Calculated properties

Compound, System, Functional, Remark, Vacuum-level shift upon adsorption (vs. the adsorbate-free surface) [eV]
(101)-oriented α-cristobalite SiO₂ with a single-silanol surface concentration of 4.9 × 10¹⁴ cm⁻², "adsorbed product of the step O-VO(OiPr)2* + H2O → O-V(OH)2(OiPr)2* (earlier: VO(OiPr)3 binds at O-H and loses OiPr as iPrOH), θ = 0.61 nm⁻²", r2SCAN on r2SCAN+rVV10 geometries, the product may have lower forms, -0.43